Computed values

1. one N atom replacing one O atom in a-InGaZnO₄, O site originally coordinated by Zn (1.97 Å) and three In (2.06, 2.20 and 2.21 Å): HSE06 (remark: a learned potential made the glass; not checked against measurements, and a related check on crystals missed; a single hole may be bound too weakly; one site in one model) transition level below conduction band (+1/0) 1.70 eV, transition level below conduction band (0/-1) 1.14 eV, transition level above valence band (+1/0) 0.68 eV, transition level above valence band (0/-1) 1.24 eV